{"compound": "isolated neutral Rb–Cd diatomic system", "system": "lowest state identified, spin-unrestricted SCF", "method": "scalar-relativistic r2SCAN", "difference between the numbers of majority- and minority-spin electrons at 0.7 Å": 3, "difference between the numbers of majority- and minority-spin electrons at 0.8 Å": 1, "difference between the numbers of majority- and minority-spin electrons at 0.9 Å": 1, "difference between the numbers of majority- and minority-spin electrons at 1 Å": 1, "difference between the numbers of majority- and minority-spin electrons at 1.1 Å": 1, "difference between the numbers of majority- and minority-spin electrons at 1.2 Å": 1}
{"compound": "isolated neutral Te–Xe diatomic system", "system": "lowest state identified, spin-unrestricted SCF", "method": "scalar-relativistic LDA", "remark": "unlike r2SCAN's", "difference between the numbers of majority- and minority-spin electrons at 0.6 Å": 2, "difference between the numbers of majority- and minority-spin electrons at 0.9 Å": 2}